Simulation summary

CrCuSeTe [P3m1]; r²SCAN; magnetic moment 0.75 μB/atom
VSnS2Se2 [P3m1]; r2SCAN+rVV10; magnetic moment 0.17 μB/atom
Ti3Nb2Cr3N8 [Pm]; GGA-PBEsol; magnetic moment 0.38 μB/atom
CoNi3W8 [Pm-3m]; PW91; magnetic moment 0.18 μB/atom
MnS [R-3m], +0.8% uniaxial strain along [0001]; WC; magnetic moment 0.00 μB/atom
CrTiTaN3 [P-3m1]; LAK; magnetic moment 0.35 μB/atom
MnFe4Pt2Ni3 [Pm], +1% uniaxial strain along [010]; vdW-DF-cx; magnetic moment 1.72 μB/atom
SrFeO2 [P4/mmm], +2.4% biaxial strain in the (001) plane, other dimensions held; WC; magnetic moment 0.78 μB/atom